Simulation summary

## AlInSc, film with its surfaces parallel to the (11$\bar{2}$0) planes, ~14 Å thick, outermost Al replaced by Cd
r2SCAN results
density of states within about 0.2 eV of the Fermi level: 0.533 states/eV per atom

## rhombohedral MoVTi$_{2}$C$_{4}$(11$\bar{2}$0) [R3m], 7.5 Å thick film
PBEsol results
density of states within about 0.2 eV of the Fermi level: 0.426 states/eV per atom

## rhombohedral AgPt$_{4}$(10$\bar{1}$1) [R$\bar{3}$m], 7.2 Å thick film
r2SCAN+D3(BJ)-ATM results
density of states within about 0.2 eV of the Fermi level: 1.241 states/eV per atom

## trigonal In$_{2}$V$_{3}$HfC$_{2}$(11$\bar{2}$0) [P3m1], 4.6 Å thick film
HISS results
density of states within about 0.2 eV of the Fermi level: 0.150 states/eV per atom